Calculated properties

Task: estimate the LDA result for NiPd in P4/mmm (P4/mmm site ordering, fraction of unlike pairs = 22%).
Answer: density of states within about 0.4 eV of the Fermi level 1.561 states/eV per atom, spin polarisation near the Fermi level -41.20 % and largest spin moment on one atom 0.684 μB

Q: What does MACE-MPA-0+D3(BJ) (machine-learned potential) give for In2GaScAs4 in P3m1?
A: The formation energy is -0.33 eV/atom.

Task: estimate the rev-vdW-DF2 result for marcasite-type RuSb2 in Pnnm (-1% biaxial strain in the (001) plane).
Answer: lowest optical phonon at the zone centre (negative if imaginary) 89.07 cm⁻¹

Task: estimate the PBEsol result for MoFeAl6 in C2/m ((100) plane strained biaxially by -1.2%).
Answer: longest distance from Mo to its first shell of neighbours 2.825 Å and strain normal to the (100) plane 0.770 %